DFT results

We ran PBE on CaPdPb in P-62m and found that its N(E) within ~0.4 eV of EF is 0.437 states/eV per atom.

We ran LDA on As substituting for S (As_S) in HfReS2Se2 in P-6m2 (1 out of 8) and found that its N(E) within ~0.4 eV of EF is 0.422 states/eV per atom.